Crystal  Symmetry  Theory  Remark  E − E(I4/mcm) [meV per atom]
1T-stannic selenide  P-3m1  SevenNet-l3i5 (machine-learned potential)  doubtful: it includes the strain energy of another functional's geometry  -120.2